Simulation summary

Calculations on BaZnFeF7 in P21/c, monoclinic with r²SCAN+U yield an elastic stiffness C11 of 87.2 GPa, an elastic stiffness C12 of 50.8 GPa, an elastic stiffness C13 of 45.5 GPa, an elastic stiffness C22 of 105 GPa, an elastic stiffness C23 of 43.7 GPa and an elastic stiffness C33 of 119 GPa.
With DFT (r2SCAN), we obtain for Ba5(AsO4)3Cl in P63/m an elastic stiffness C11 of 91.5 GPa, an elastic stiffness C12 of 33.9 GPa, an elastic stiffness C13 of 45.1 GPa, an elastic stiffness C33 of 123 GPa and an elastic stiffness C44 of 29.7 GPa.
Calculations on CuZnMo2O8 in P1 with DFT (r2SCAN) yield an elastic stiffness C11 of 128 GPa, an elastic stiffness C12 of 71.9 GPa, an elastic stiffness C13 of 55.6 GPa, an elastic stiffness C22 of 97.3 GPa, an elastic stiffness C23 of 46.2 GPa and an elastic stiffness C33 of 90.4 GPa.
Calculations on SrCa4Rh in Immm, orthorhombic with DFT (r2SCAN) (remark: elastically unstable) yield an elastic stiffness C11 of 47.9 GPa, an elastic stiffness C12 of 6.4 GPa, an elastic stiffness C13 of 9.5 GPa, an elastic stiffness C22 of 39.6 GPa, an elastic stiffness C23 of 7.6 GPa and an elastic stiffness C33 of 20.3 GPa.
Calculations on DyBi2O4Cl in P4/mmm with DFT (r2SCAN) yield an elastic stiffness C11 of 182 GPa, an elastic stiffness C12 of 97.5 GPa, an elastic stiffness C13 of 31.9 GPa, an elastic stiffness C33 of 90.9 GPa, an elastic stiffness C44 of 23.4 GPa and an elastic stiffness C66 of 92.5 GPa.
With DFT (r2SCAN), we obtain for MoFeAs in Pnma an elastic stiffness C44 of 90.6 GPa, an elastic stiffness C55 of 97.9 GPa and an elastic stiffness C66 of 97.4 GPa.
Calculations on La3Co2Si4 in C2/m, monoclinic with DFT (r2SCAN) yield an elastic stiffness C11 of 147 GPa, an elastic stiffness C12 of 63.8 GPa, an elastic stiffness C13 of 45.1 GPa, an elastic stiffness C22 of 171 GPa, an elastic stiffness C23 of 20.0 GPa and an elastic stiffness C33 of 178 GPa.
With DFT (r2SCAN), we obtain for HfTa3Mn8 in P3m1 an elastic stiffness C11 of 235 GPa, an elastic stiffness C12 of 25.4 GPa, an elastic stiffness C13 of 30.1 GPa, an elastic stiffness C33 of 256 GPa, an elastic stiffness C44 of 98.2 GPa and an elastic stiffness C14 of 1.7 GPa.